DFT results

Formula  Space group  Case  Theory  Remark  Shortest Cl-Pt distance [Å]  Distance of Cl from the nearest ideal Pt site [Å]  Length of Cl's hop [Å]
cubic platinum  Fm-3m, no. 225  Cl_i diffusion, at the highest-energy saddle point for 3D diffusion, Cl coordinated by 6 Pt  r2SCAN  run without spin, though r2SCAN would give the crystal moments  2.18  1.68  1.70